Simulation summary

## ReMoO6 (rhenium molybdenum oxide) (space group P4/mmm), under biaxial strain of -1% in the (001) plane
r²SCAN results
cell volume per atom: 13.1 Å3/atom

## NbMo3Se8 (niobium molybdenum selenide) (space group Pm)
optB88-vdW results
electronic density of states near the Fermi level (within about 0.4 eV): 0.353 states/eV per atom

## CdCoSe2 (cadmium cobalt selenide) (space group R3m)
PET-OMat-S (machine-learned potential) results
K_0: 50 GPa

## Ir2NiAgAl8 intermetallic (space group C222)
GGA-PBEsol results
crystal density: 6.837 g/cm3
⟨d_NN⟩: 2.536 Å
unit cell dimension a: 5.192 Å
b-axis length: 8.470 Å
c-axis lattice parameter: 8.470 Å
avg. NN distance at the Ag site (10 neighbors): 2.647 Å

## YCI, sheet, -1.2% biaxial strain in its plane
revPBE results
electronic density of states near the Fermi level (within about 0.2 eV): 0.298 states/eV per atom

## PbSi3CGe3 (space group R3m)
GGA-PBE results
electronic density of states near the Fermi level (within about 0.2 eV): 0.288 states/eV per atom

## ordered Hf0.5Ti0.5N (space group P4/mmm), under biaxial strain of -1% in the (100) plane
GGA-PBE results
electronic density of states near the Fermi level (within about 0.2 eV): 0.391 states/eV per atom
average band velocity magnitude at E_F: 7.655 10⁵ m/s

## hexagonal-diamond Ge, under biaxial strain of +3.6% in the (10-10) plane
GGA-PBEsol results
lowest zone-center optical phonon frequency (negative if imaginary): 55.26 cm⁻¹

## AsMnSe3 (space group C2/m)
rev-vdW-DF2 results
cell volume per atom: 22.5 Å3/atom

## Cd2ZnS3 (cadmium zinc sulfide) (space group P3m1)
MACE-MPA-0 (machine-learned potential) results
c44: 14.63 GPa
ν_VRH: 0.350
polycrystalline longitudinal elastic wave velocity v_l: 4.209 km/s
polycrystalline shear wave velocity: 2.022 km/s
θ_D from the mean sound velocity: 234.0 K

## AlBNP (space group P3m1)
LDA results
calculated minimum direct energy gap: 1.266 eV

## L10 AgAu (space group P4/mmm)
EAM (force field) results
lowest zone-center optical phonon frequency (negative if imaginary): 98.09 cm⁻¹

## wurtzite GaAs (space group P63mc)
MACE-MPA-0 (machine-learned potential) results
Hill-averaged shear modulus G_H: 31.76 GPa
aggregate Young's modulus Y (VRH): 82.08 GPa
relative energy vs. the sphalerite-type polymorph: -0.04 meV per atom
lab value: GaAs (F-43m): Young's modulus 116 GPa; GaAs (phase not stated): shear modulus 46.6 GPa (isotropic average)

## Ag2PdSn intermetallic (space group Pm), uniaxial strain ∥ [100]: +1.6%, transverse dimensions constant
GGA-PBE results
electronic density of states near the Fermi level (within about 0.2 eV): 0.380 states/eV per atom
strain energy: 1.403 meV per atom
uniaxial stress (tension positive): 1.476 GPa

## Bi2SnSb2Te7 (space group P-3m1), under 1.5 GPa pressure
PBE+D3(BJ) results
lowest zone-center optical phonon frequency (negative if imaginary): 24.78 cm⁻¹

## ScNiO3 (space group P4mm), at 6 GPa
GGA-PBEsol results
electronic density of states near the Fermi level (within about 0.2 eV): 0.271 states/eV per atom